{"compound": "MnCa4F10", "space_group": "R-3m", "method": "r²SCAN+U", "root-mean-square displacement of Ca along one axis at 298 K [Å]": 0.079, "root-mean-square displacement of Mn along one axis at 298 K [Å]": 0.097, "root-mean-square displacement of F along one axis at 298 K [Å]": 0.102}
{"compound": "CoRu3", "space_group": "P-6m2", "method": "r2SCAN", "root-mean-square displacement of Co along one axis at 298 K [Å]": 0.072, "root-mean-square displacement of Ru along one axis at 298 K [Å]": 0.050}